First-principles data

Crystal, Space group, Case, Functional, Remark, Theoretical energy band gap [eV], experimental value
Al4P3As, R3m, "(11-20) surface, 5.9 Å film", HSE06, -, 1.0, -
CuPt-ordered In0.5Ga0.5Sb(11-20) surface, -, thickness t = 6.7 Å, PBEsol, doubtful: the gap is so narrow that the bands may be crossed or inverted, 0.0, "bulk In0.5Ga0.5Sb (alloy, F-43m): band gap = 0.34 eV"